Relaxed structures from a DFT study of these cases:
- an O vacancy with added N near the interface of orthorhombic Hf0.5Zr0.5O2(100) on amorphous Al2O3
- an O vacancy near the interface of orthorhombic Hf0.5Zr0.5O2(100) on amorphous Al2O3

They can include metastable forms and reference structures, such as a clean host or a free molecule. Learned potentials proposed many of the starting structures, and made any amorphous part.

A periodic cell (Al54Hf25NO180Zr25, charge -1), relaxed in r2SCAN:
285
Lattice="11.3069 0 0 0.0483 11.343 0 0 0 24.4208" pbc="T T T"
O 6.191 1.597 0.06
O 1.362 3.405 0.139
O 8.614 6.12 0.146
O 3.618 8.182 0.116
O 7.517 8.708 0.135
O 4.482 10.789 0.099
O 4.699 4.487 0.223
O 10.087 10.079 0.386
O 9.045 2.183 0.544
O 11.127 6.444 0.517
O 1.815 10.981 0.531
Zr 6.439 11.093 0.918
Zr 1.916 1.655 1.118
Zr 8.868 4.244 1.124
Zr 4.144 6.388 1.053
Zr 11.111 8.315 1.225
Hf 5.55 3.039 1.444
Hf 1.076 5.065 1.407
Hf 9.894 0.61 1.546
Hf 7.552 7.209 1.503
Hf 3.262 9.734 1.46
O 3.794 1.824 1.785
O 8.178 10.95 1.966
O 10.654 4.048 2.068
O 1.563 8.588 2.063
O 5.934 6.162 2.231
O 9.452 7.915 2.416
O 0.432 1.134 2.491
O 7.319 3.406 2.539
O 2.804 5.635 2.526
O 5.109 10.204 2.464
O 6.076 1.216 2.688
O 3.881 7.994 2.732
O 1.645 3.393 2.765
O 8.378 5.665 2.785
O 10.597 10.258 2.858
O 0.389 6.403 3.098
O 7.112 8.529 3.116
O 2.665 10.931 3.125
O 9.412 1.747 3.231
O 4.889 3.929 3.211
Zr 4.371 0.635 3.716
Zr 8.82 9.656 3.705
Zr 11.16 2.893 3.772
Zr 2.131 7.425 3.786
Zr 6.604 5.125 3.861
Hf 7.572 1.837 4.066
Hf 3.085 4.083 4.106
Hf 9.89 6.369 4.063
Hf 5.343 8.652 4.087
Hf 0.822 10.898 4.092
O 3.189 2.016 4.61
O 10.009 4.337 4.648
O 0.964 8.86 4.641
O 7.724 11.11 4.618
O 5.458 6.61 4.702
O 0.167 1.278 5.125
O 2.433 5.822 5.134
O 9.233 8.095 5.092
O 4.707 10.39 5.118
O 6.958 3.527 5.183
O 5.82 1.303 5.373
O 1.33 3.551 5.393
O 8.103 5.838 5.372
O 3.575 8.124 5.38
O 10.38 10.37 5.422
O 8.852 2.014 5.828
O 4.367 4.283 5.839
O 11.143 6.559 5.803
O 6.637 8.846 5.814
O 2.106 11.075 5.833
Zr 1.978 1.786 6.4
Zr 8.768 4.086 6.407
Zr 4.252 6.363 6.418
Zr 11.036 8.629 6.394
Zr 6.528 10.902 6.395
Hf 10.004 0.616 6.713
Hf 0.987 5.145 6.723
Hf 7.787 7.421 6.72
Hf 3.283 9.692 6.74
Hf 5.518 2.875 6.755
O 3.811 1.707 7.287
O 10.615 3.954 7.268
O 6.108 6.256 7.268
O 1.567 8.566 7.282
O 8.344 10.818 7.301
O 0.481 1.107 7.729
O 2.762 5.646 7.726
O 7.294 3.402 7.774
O 9.556 7.95 7.768
O 5.072 10.195 7.796
O 1.645 3.382 8.042
O 8.494 5.669 7.961
O 3.93 7.943 8.003
O 10.693 10.199 8.011
O 6.165 1.146 8.053
O 0.403 6.275 8.443
O 9.425 1.738 8.487
O 4.925 3.975 8.498
O 7.205 8.511 8.481
O 2.711 10.799 8.495
Zr 11.147 2.854 9.033
Zr 6.683 5.15 9.029
Zr 2.149 7.384 9.024
Zr 4.407 0.574 9.064
Zr 8.905 9.713 9.075
Hf 0.852 10.817 9.301
Hf 7.635 1.818 9.429
Hf 3.119 4.018 9.364
Hf 9.902 6.412 9.356
Hf 5.412 8.596 9.411
O 3.215 1.971 9.933
O 10.069 4.347 9.925
O 5.425 6.544 9.862
O 0.954 8.809 9.898
O 7.716 11.118 9.979
O 0.223 1.201 10.296
O 2.487 5.743 10.271
O 7.026 3.548 10.372
O 9.321 8.129 10.428
O 8.104 5.868 10.501
O 4.771 10.344 10.498
O 10.339 10.447 10.62
O 1.344 3.499 10.723
O 3.564 8.087 10.656
O 5.75 1.317 10.765
O 11.182 6.581 11.145
O 6.656 8.814 11.111
O 8.892 1.989 11.162
O 4.359 4.224 11.213
O 2.131 10.923 11.179
Zr 1.872 1.563 11.537
Zr 8.743 4.156 11.578
Zr 4.209 6.306 11.628
Zr 11.088 8.746 11.663
Zr 6.567 10.857 11.773
Hf 0.906 5.089 11.925
Hf 7.918 7.436 12.058
Hf 3.457 9.598 12.115
Hf 10.018 0.585 12.207
Hf 5.322 2.757 12.173
O 6.077 6.353 12.507
O 10.569 4.059 12.551
O 3.475 1.915 12.733
O 8.493 10.637 12.725
O 2.504 5.914 12.774
O 1.567 8.505 12.779
O 0.395 1.612 12.964
O 6.985 3.665 13.02
O 8.569 5.66 13.034
O 9.764 8.04 13.098
O 11.166 10.344 13.094
O 5.184 10.204 13.222
O 6.482 1.151 13.263
O 4.002 7.788 13.302
O 9.37 2.003 13.835
Al 10.944 2.987 13.933
O 1.414 3.83 13.932
N 7.39 8.16 13.872
O 2.843 10.425 13.909
Al 7.152 5.251 14.009
Al 2.126 7.157 14.033
Al 5.683 7.601 14.048
Al 2.894 2.798 14.183
O 4.401 3.705 14.179
Al 8.625 9.457 14.152
Al 1.197 9.866 14.206
Al 7.775 2.604 14.291
O 0.356 6.351 14.333
Al 10.107 7.208 14.704
Al 6.389 0.358 14.864
O 5.769 5.961 14.884
Al 4.202 9.99 15.013
O 7.927 4.158 15.238
Al 4.353 5.048 15.276
O 1.645 8.387 15.285
O 7.79 10.615 15.296
Al 0.945 4.979 15.382
O 2.728 5.813 15.375
O 10.017 8.97 15.393
O 2.393 1.923 15.503
O 10.755 3.944 15.491
O 5.183 8.52 15.498
O 6.912 1.844 15.593
O 0.741 10.905 15.647
O 5.055 11.34 15.828
O 9.291 6.325 15.982
Al 9.239 4.42 16.418
Al 1.688 0.787 16.514
O 3.196 9.988 16.539
Al 10.952 9.917 16.589
O 4.389 4.829 17.025
Al 6.134 8.182 16.969
Al 2.204 8.647 16.96
Al 8.194 10.376 16.997
O 9.084 2.526 17.136
Al 7.369 2.107 17.234
O 1.133 5.24 17.228
O 7.882 8.665 17.301
O 6.602 6.521 17.433
O 9.818 10.983 17.413
Al 2.888 5.665 17.523
Al 4.34 11.022 17.507
O 0.511 1.41 17.707
Al 8.557 6.884 17.676
O 7.357 0.391 17.829
O 3.079 7.389 17.787
O 0.674 9.129 17.807
O 2.798 0.638 17.9
Al 5.949 4.906 17.912
O 5.349 9.443 17.906
Al 10.121 1.39 17.983
O 6.409 3.233 18.056
O 8.783 5.079 18.058
O 10.286 7.109 18.407
Al 0.207 5.838 18.639
O 5.053 0.272 19.032
Al 1.633 1.091 19.184
O 3.065 5.355 19.332
Al 11.334 8.329 19.343
Al 6.886 0.107 19.514
O 1.209 6.994 19.516
Al 4.964 9.256 19.589
O 10.108 2.043 19.685
O 1.616 2.841 19.749
O 5.824 5.009 19.678
O 7.916 6.89 19.748
O 10.794 4.689 19.757
Al 3.038 7.261 19.779
O 3.184 9.236 19.817
Al 8.981 5.14 19.929
O 4.937 7.523 19.892
O 0.531 11.198 20.004
O 8.647 0.123 20.234
Al 2.999 3.877 20.244
O 9.825 8.946 20.155
O 4.402 2.847 20.28
O 6.733 1.64 20.397
Al 11.299 3.142 20.369
Al 6.235 3.401 20.359
O 8.096 3.687 20.352
Al 6.266 6.518 20.354
O 6.389 9.989 20.358
O 2.757 0.571 20.542
Al 4.446 1.099 20.454
Al 8.539 1.946 20.652
Al 10.22 10.637 20.671
Al 2.037 10.262 20.757
O 0.832 8.933 20.986
Al 8.877 7.724 21.115
O 9.3 6.016 21.542
O 3.027 7.173 21.82
O 2.468 4.281 21.94
O 5.01 0.305 21.978
O 0.146 2.713 22.088
O 6.397 6.293 22.09
O 7.744 8.738 22.065
Al 6.339 10.291 22.102
O 6.132 3.564 22.22
O 8.676 2.068 22.431
O 0.452 6.351 22.444
Al 0.263 8.114 22.416
O 2.78 10.1 22.425
O 10.318 10.569 22.427
Al 2.111 5.894 22.644
O 5.295 8.91 22.588
Al 3.589 8.556 22.807
Al 1.728 2.954 22.885
O 9.864 7.991 22.921
Al 3.641 0.145 23.102
Al 6.59 7.8 23.133
Al 7.159 2.517 23.277
Al 10.038 6.004 23.265
O 2.707 1.598 23.379
Al 10.142 2.455 23.429
Al 6.033 4.999 23.38
Al 8.861 9.591 23.41
O 7.437 10.88 23.397
O 10.026 4.225 23.752
O 0.826 8.929 23.838
Al 0.262 10.675 23.82
O 11.156 1.092 24.224
O 5.923 6.695 24.349
O 7.114 3.947 24.409
O 2.418 5.836 24.374

A periodic cell (Al54Hf25NO180Zr25, charge +4, net moment 1 μB), relaxed in r2SCAN:
285
Lattice="11.3069 0 0 0.0483 11.343 0 0 0 24.4208" pbc="T T T"
O 6.203 1.589 0.084
O 7.11 3.968 0.069
O 8.629 6.128 0.145
O 3.633 8.19 0.104
O 7.545 8.701 0.096
O 4.506 10.776 0.097
O 1.395 3.417 0.167
O 4.697 4.488 0.214
O 10.085 10.1 0.362
O 8.963 2.174 0.469
O 11.132 6.47 0.51
O 1.817 10.995 0.529
Zr 6.429 11.088 0.925
Zr 4.144 6.386 1.039
Zr 1.907 1.652 1.131
Zr 8.87 4.26 1.133
Zr 11.093 8.345 1.228
Hf 5.533 3.035 1.438
Hf 1.069 5.072 1.4
Hf 3.243 9.729 1.444
Hf 9.866 0.619 1.522
Hf 7.542 7.214 1.482
O 3.785 1.804 1.809
O 8.174 10.935 1.972
O 10.649 4.035 2.073
O 1.538 8.6 2.077
O 5.919 6.176 2.227
O 9.434 7.912 2.416
O 0.399 1.123 2.487
O 2.784 5.63 2.523
O 5.077 10.198 2.469
O 7.3 3.399 2.557
O 6.066 1.194 2.681
O 3.85 7.983 2.728
O 1.627 3.371 2.766
O 8.361 5.664 2.778
O 10.579 10.242 2.836
O 0.362 6.391 3.107
O 7.084 8.531 3.101
O 2.632 10.924 3.126
O 9.382 1.749 3.202
O 4.865 3.926 3.21
Zr 4.339 0.625 3.684
Zr 8.794 9.646 3.675
Zr 11.135 2.873 3.751
Zr 6.582 5.11 3.832
Zr 2.098 7.412 3.768
Hf 7.543 1.826 4.034
Hf 9.862 6.362 4.048
Hf 3.054 4.07 4.077
Hf 5.309 8.636 4.058
Hf 0.791 10.874 4.067
O 3.16 2.005 4.627
O 7.699 11.092 4.63
O 9.983 4.323 4.657
O 5.427 6.592 4.71
O 0.93 8.841 4.667
O 0.132 1.25 5.125
O 2.393 5.801 5.133
O 9.19 8.075 5.094
O 4.664 10.363 5.118
O 6.915 3.503 5.172
O 5.773 1.276 5.341
O 1.274 3.537 5.383
O 8.061 5.811 5.374
O 3.525 8.101 5.389
O 10.331 10.346 5.421
O 8.833 1.997 5.812
O 4.31 4.264 5.839
O 11.101 6.545 5.822
O 6.596 8.823 5.807
O 2.062 11.056 5.838
Zr 6.49 10.87 6.336
Zr 1.926 1.769 6.356
Zr 8.746 4.048 6.354
Zr 4.2 6.33 6.372
Zr 10.974 8.604 6.372
Hf 9.964 0.586 6.692
Hf 5.45 2.83 6.675
Hf 0.945 5.12 6.687
Hf 7.728 7.392 6.685
Hf 3.215 9.676 6.699
O 3.748 1.678 7.292
O 10.569 3.966 7.314
O 6.047 6.221 7.287
O 1.507 8.558 7.327
O 8.288 10.825 7.328
O 0.442 1.059 7.747
O 7.223 3.349 7.727
O 2.7 5.627 7.734
O 9.481 7.908 7.773
O 4.998 10.176 7.795
O 6.093 1.103 8.001
O 1.61 3.345 8.02
O 8.44 5.604 7.975
O 3.89 7.883 8.025
O 10.617 10.157 8.049
O 7.116 8.53 8.447
O 9.384 1.76 8.461
O 4.862 3.965 8.481
O 0.358 6.267 8.467
O 2.649 10.743 8.533
Zr 6.61 5.038 8.92
Zr 4.325 0.577 9.02
Zr 11.133 2.799 8.987
Zr 2.084 7.355 8.975
Zr 8.802 9.676 9.048
Hf 7.548 1.773 9.293
Hf 3.054 3.99 9.335
Hf 9.86 6.353 9.306
Hf 5.281 8.694 9.316
Hf 0.789 10.773 9.303
O 3.16 1.956 9.933
O 5.743 6.667 9.974
O 0.882 8.745 9.989
O 7.706 11.164 9.981
O 10.226 4.335 10.067
O 0.142 1.139 10.336
O 6.939 3.451 10.339
O 2.398 5.705 10.269
O 9.134 8.018 10.418
O 8.12 5.62 10.487
O 4.63 10.357 10.54
O 5.687 1.319 10.718
O 1.312 3.427 10.72
O 3.527 8.002 10.689
O 10.292 10.341 10.694
O 6.66 9.016 10.947
O 8.896 1.978 11.07
O 4.345 4.284 11.21
O 11.01 6.616 11.221
O 2.018 10.879 11.239
Hf 7.248 7.214 11.315
Zr 1.891 1.537 11.543
Zr 8.691 3.917 11.523
Zr 10.993 8.632 11.632
Zr 3.847 6.23 11.749
Zr 6.509 10.936 11.713
Hf 0.659 4.975 11.838
Hf 10.032 0.627 12.078
Hf 3.331 9.539 12.106
Hf 5.375 2.793 12.166
O 5.705 6.84 12.491
O 3.438 2.02 12.748
O 2.078 6.047 12.735
O 8.436 10.813 12.714
O 10.305 4.218 12.763
O 0.366 1.634 12.93
O 1.351 8.619 12.879
O 7.14 3.589 12.962
O 6.138 0.995 13.228
O 5.22 9.697 13.197
O 8.276 6.327 13.268
N 8.16 7.7 13.347
O 9.352 8.265 13.399
O 10.883 10.362 13.373
O 3.634 7.705 13.537
O 9.388 2.015 13.817
O 1.301 3.916 13.793
O 2.882 10.478 13.881
Al 10.939 2.983 13.961
O 4.404 3.93 14.028
Al 5.374 7.773 13.955
Al 2.884 3.019 14.114
Al 1.94 7.167 14.194
Al 9.272 9.987 14.159
Al 7.937 2.837 14.345
Al 1.202 9.967 14.278
Al 6.551 0.369 14.842
O 5.897 6.152 14.862
O 0.259 6.421 14.874
Al 7.642 5.848 14.981
Al 4.294 10.052 14.97
Al 4.449 5.177 15.241
O 2.739 5.786 15.326
O 7.966 10.568 15.253
O 8.198 4.243 15.394
O 1.567 8.506 15.397
O 7.098 1.871 15.486
Al 1.011 4.877 15.481
O 5.473 8.632 15.464
O 2.321 2.426 15.594
O 10.846 3.789 15.629
O 10.214 9.19 15.658
O 0.881 11.152 15.651
O 5.125 0.044 15.769
O 8.798 6.791 15.878
Al 10.463 7.406 15.879
Al 1.708 1.136 16.512
O 3.347 9.976 16.48
Al 9.419 3.985 16.715
Al 11.211 10.21 16.761
O 4.435 4.883 16.978
Al 2.336 8.709 17.006
Al 8.335 10.308 16.997
Al 6.148 8.213 17.058
Al 7.363 1.998 17.203
O 9.104 2.355 17.329
O 1.241 5.138 17.291
O 6.63 6.485 17.44
O 7.865 8.687 17.45
O 9.886 10.992 17.543
Al 4.406 11.076 17.473
Al 2.948 5.653 17.573
O 7.339 0.294 17.715
O 10.512 7.206 17.733
O 2.848 0.73 17.799
O 0.502 1.45 17.781
O 6.498 3.285 17.819
Al 8.477 6.909 17.769
O 3.15 7.385 17.77
Al 5.923 4.878 17.942
O 0.901 9.327 17.911
O 5.335 9.469 17.935
O 9.073 5.138 18.013
Al 10.147 1.274 18.294
Al 0.234 5.891 18.539
O 5.112 0.371 18.976
Al 1.704 1.134 19.177
Al 6.93 0.138 19.441
O 3.159 5.4 19.371
O 1.213 7.038 19.448
Al 0.261 8.502 19.388
Al 5.032 9.259 19.629
O 5.91 4.971 19.692
O 8.074 6.839 19.683
O 10.232 2.182 19.824
O 1.717 2.89 19.754
O 10.89 4.815 19.778
Al 3.121 7.266 19.819
O 3.253 9.222 19.849
O 5.056 7.517 19.862
O 8.814 0.211 19.997
Al 9.082 5.135 20.007
O 0.573 11.206 19.982
O 9.943 8.878 20.066
O 6.837 1.661 20.34
O 4.495 2.877 20.33
O 8.14 3.721 20.32
Al 3.094 3.91 20.284
O 6.453 10.06 20.342
Al 4.51 1.125 20.442
Al 0.134 3.273 20.433
Al 6.365 6.495 20.352
O 2.826 0.581 20.482
Al 6.305 3.41 20.514
Al 10.272 10.628 20.648
Al 8.622 2.003 20.654
Al 2.127 10.302 20.78
O 0.924 8.975 21.028
Al 8.989 7.729 21.168
O 9.332 6.007 21.583
O 3.072 7.197 21.8
O 5.047 0.334 21.963
O 2.556 4.319 21.96
O 7.786 8.735 22.01
O 0.249 2.801 22.13
O 6.477 6.274 22.077
Al 6.359 10.331 22.096
O 6.265 3.528 22.305
O 8.763 2.073 22.407
O 0.496 6.365 22.431
Al 0.325 8.122 22.438
O 2.836 10.142 22.434
O 10.318 10.577 22.391
O 5.337 8.918 22.537
Al 2.158 5.923 22.649
Al 3.635 8.586 22.805
Al 1.825 3.005 22.929
O 9.907 8.013 22.877
Al 3.698 0.183 23.118
Al 6.625 7.799 23.103
Al 10.083 6.01 23.304
O 2.759 1.621 23.4
Al 7.328 2.488 23.423
Al 10.213 2.483 23.41
Al 6.075 4.992 23.409
Al 8.869 9.611 23.395
O 7.466 10.896 23.38
O 10.053 4.234 23.783
Al 0.271 10.698 23.815
O 0.843 8.957 23.853
O 11.158 1.113 24.227
O 5.929 6.7 24.324
O 2.418 5.852 24.379

A periodic cell (Al54Hf25NO180Zr25, charge +4, net moment 1 μB), relaxed in r2SCAN:
285
Lattice="11.3069 0 0 0.0483 11.343 0 0 0 24.4208" pbc="T T T"
O 2.337 5.885 -0.001
O 6.214 1.622 0.091
O 7.13 4.023 0.055
O 3.643 8.179 0.11
O 7.555 8.682 0.1
O 4.491 10.784 0.102
O 1.406 3.403 0.19
O 4.675 4.511 0.201
O 8.769 6.157 0.214
O 10.071 10.119 0.356
O 8.946 2.171 0.465
O 11.04 6.46 0.464
O 1.793 10.972 0.53
Zr 6.429 11.117 0.925
Zr 1.915 1.627 1.139
Zr 4.153 6.397 1.056
Zr 8.875 4.221 1.169
Zr 11.075 8.468 1.274
Hf 5.529 3.053 1.447
Hf 9.87 0.637 1.524
Hf 1.093 5.036 1.459
Hf 7.528 7.249 1.525
Hf 3.261 9.735 1.457
O 3.789 1.836 1.81
O 8.179 10.947 1.967
O 10.658 4.034 2.068
O 1.549 8.601 2.057
O 5.904 6.203 2.241
O 9.443 7.923 2.418
O 0.401 1.14 2.499
O 2.813 5.637 2.533
O 5.092 10.221 2.482
O 7.303 3.417 2.552
O 6.068 1.225 2.681
O 3.856 8.01 2.732
O 1.629 3.404 2.789
O 8.354 5.681 2.781
O 10.613 10.227 2.803
O 0.368 6.397 3.073
O 7.096 8.547 3.108
O 2.644 10.957 3.111
O 9.386 1.77 3.198
O 4.879 3.944 3.214
Zr 4.353 0.659 3.704
Zr 8.805 9.686 3.695
Zr 11.139 2.895 3.786
Zr 2.108 7.434 3.777
Zr 6.577 5.144 3.857
Hf 7.546 1.859 4.051
Hf 3.076 4.094 4.11
Hf 9.871 6.386 4.056
Hf 5.312 8.679 4.085
Hf 0.813 10.912 4.081
O 3.165 2.03 4.632
O 9.99 4.356 4.646
O 0.934 8.872 4.632
O 7.699 11.129 4.616
O 5.436 6.638 4.7
O 0.146 1.287 5.132
O 2.403 5.836 5.123
O 9.202 8.113 5.083
O 4.674 10.413 5.143
O 6.93 3.548 5.179
O 5.789 1.326 5.346
O 1.293 3.566 5.4
O 8.083 5.854 5.376
O 3.537 8.152 5.377
O 10.341 10.395 5.38
O 8.841 2.045 5.805
O 4.335 4.311 5.837
O 11.122 6.589 5.796
O 6.603 8.872 5.813
O 2.068 11.084 5.846
Zr 1.944 1.802 6.391
Zr 8.738 4.106 6.384
Zr 4.218 6.391 6.388
Zr 10.997 8.651 6.356
Zr 6.498 10.927 6.365
Hf 9.976 0.638 6.686
Hf 5.488 2.895 6.71
Hf 0.96 5.166 6.692
Hf 7.749 7.443 6.692
Hf 3.257 9.716 6.741
O 3.784 1.719 7.302
O 10.572 4.026 7.289
O 6.069 6.286 7.25
O 1.525 8.603 7.295
O 8.321 10.826 7.275
O 0.445 1.122 7.74
O 2.718 5.678 7.703
O 7.245 3.442 7.75
O 9.511 7.972 7.754
O 5.051 10.223 7.853
O 6.155 1.176 7.997
O 1.605 3.403 8.028
O 8.44 5.693 7.997
O 3.907 7.971 7.997
O 10.652 10.209 7.992
O 9.392 1.813 8.446
O 4.893 4.011 8.481
O 0.361 6.304 8.46
O 7.153 8.527 8.48
O 2.686 10.806 8.552
Zr 4.394 0.625 9.021
Zr 11.081 2.92 9.008
Zr 6.601 5.201 8.989
Zr 2.104 7.403 8.966
Zr 8.854 9.726 9.008
Hf 7.584 1.949 9.341
Hf 3.083 4.038 9.317
Hf 9.866 6.418 9.326
Hf 0.786 10.855 9.261
Hf 5.361 8.629 9.397
O 3.182 1.997 9.911
O 5.382 6.597 9.864
O 7.754 11.235 9.893
O 10.052 4.417 10.01
O 0.917 8.82 9.953
O 2.443 5.752 10.219
O 0.132 1.237 10.294
O 7.028 3.659 10.336
O 9.259 8.15 10.419
O 8.045 5.95 10.564
O 3.485 8.087 10.624
O 10.323 10.45 10.616
O 5.766 1.419 10.655
O 1.277 3.526 10.691
O 4.699 10.387 10.667
O 8.862 2.091 11.129
O 6.737 8.945 11.057
O 4.335 4.239 11.24
O 11.049 6.66 11.242
O 1.939 10.942 11.223
Zr 1.862 1.646 11.466
Zr 4.07 6.275 11.581
Zr 10.998 8.755 11.612
Zr 6.656 10.991 11.58
Zr 8.598 4.207 11.663
Hf 0.759 5.075 11.891
Hf 7.83 7.426 11.912
Hf 10.049 0.758 12.037
Hf 3.173 9.577 11.958
Hf 5.306 2.734 12.253
O 5.913 6.749 12.429
O 8.509 10.842 12.627
O 3.385 1.927 12.735
O 10.411 4.147 12.679
O 2.304 6.03 12.676
O 1.428 8.62 12.826
O 0.424 1.668 12.911
O 7.103 3.378 12.987
O 6.022 0.876 13.162
O 8.277 5.806 13.153
O 9.431 8.212 13.214
O 10.971 10.378 13.275
O 3.829 7.781 13.353
O 6.045 9.797 13.525
N 6.801 8.798 13.699
O 1.357 3.93 13.819
O 9.474 1.943 13.859
O 3.088 10.336 13.869
Al 10.984 2.991 13.953
Al 9.318 9.931 14.018
Al 2.826 2.876 14.13
O 4.403 3.682 14.133
Al 2.113 7.151 14.073
Al 5.401 7.352 14.051
Al 1.27 9.907 14.248
Al 7.956 2.648 14.341
O 0.301 6.431 14.514
Al 6.468 0.184 14.764
Al 7.712 5.584 14.811
Al 10.114 7.372 14.768
O 5.917 5.852 14.867
Al 4.14 9.805 15.231
O 8.029 10.521 15.181
Al 4.419 4.961 15.296
O 2.795 5.775 15.26
O 1.807 8.44 15.311
O 7.037 1.687 15.427
O 8.192 4.026 15.425
Al 0.996 4.971 15.41
O 10.281 9.04 15.427
O 2.216 2.214 15.537
O 5.191 8.323 15.54
O 10.86 3.848 15.599
O 8.823 6.641 15.714
O 0.895 10.986 15.653
O 5.156 11.154 15.798
Al 1.653 0.991 16.549
Al 9.442 3.873 16.715
O 3.236 9.945 16.705
Al 11.143 9.99 16.665
Al 8.28 10.238 16.931
O 4.387 4.772 17.033
Al 7.362 1.907 17.13
Al 6.104 8.08 17.098
Al 2.27 8.577 17.051
O 1.215 5.233 17.231
O 9.11 2.229 17.311
O 7.845 8.583 17.305
O 6.634 6.389 17.438
O 9.862 10.834 17.454
Al 4.387 11.054 17.539
Al 2.94 5.601 17.64
O 7.312 0.212 17.691
Al 8.563 6.854 17.693
O 2.857 0.765 17.83
O 0.454 1.334 17.801
O 6.485 3.177 17.78
O 3.186 7.322 17.807
Al 5.943 4.783 17.924
O 0.797 9.152 17.866
O 9.05 5.051 17.967
O 5.364 9.409 17.951
O 10.347 7.161 18.232
Al 10.091 1.102 18.336
Al 0.217 5.856 18.583
O 5.114 0.341 19.002
Al 1.678 1.105 19.187
Al 0.06 8.321 19.323
Al 6.93 0.105 19.423
O 3.14 5.343 19.415
O 1.244 6.99 19.475
Al 5.036 9.199 19.643
O 5.88 4.889 19.677
O 8.004 6.791 19.689
O 10.235 2.158 19.808
O 1.714 2.854 19.771
O 10.879 4.76 19.794
Al 3.088 7.234 19.835
O 8.875 0.21 19.882
Al 9.066 5.123 19.949
O 5.031 7.46 19.881
O 3.256 9.182 19.878
O 0.56 11.187 19.987
O 9.838 8.908 20.122
O 8.127 3.707 20.313
Al 3.091 3.861 20.318
Al 6.333 6.418 20.333
O 6.455 10.035 20.345
O 6.864 1.61 20.357
O 4.485 2.819 20.372
Al 0.123 3.23 20.43
O 2.797 0.526 20.495
Al 4.47 1.071 20.454
Al 6.299 3.351 20.518
Al 8.636 2 20.628
Al 10.285 10.586 20.648
Al 2.071 10.237 20.75
O 0.837 8.93 20.977
Al 8.913 7.71 21.132
O 9.307 5.988 21.556
O 3.046 7.169 21.831
O 5.019 0.294 21.972
O 2.553 4.296 21.997
O 7.739 8.72 22.024
O 0.244 2.782 22.138
O 6.421 6.252 22.078
Al 6.341 10.309 22.097
O 6.258 3.507 22.31
O 8.76 2.052 22.394
O 0.469 6.349 22.449
Al 0.273 8.117 22.414
O 2.77 10.106 22.438
O 10.299 10.586 22.397
O 5.301 8.907 22.547
Al 2.131 5.901 22.668
Al 3.601 8.568 22.803
Al 1.81 2.979 22.945
O 9.864 7.998 22.853
Al 3.658 0.144 23.105
Al 6.593 7.79 23.098
Al 10.077 5.972 23.222
O 2.737 1.591 23.411
Al 7.341 2.506 23.418
Al 10.204 2.471 23.392
Al 6.048 4.981 23.389
Al 8.85 9.587 23.382
O 7.442 10.88 23.39
O 10.02 4.216 23.767
Al 0.259 10.702 23.791
O 0.79 8.93 23.853
O 11.151 1.116 24.233
O 5.991 6.681 24.352
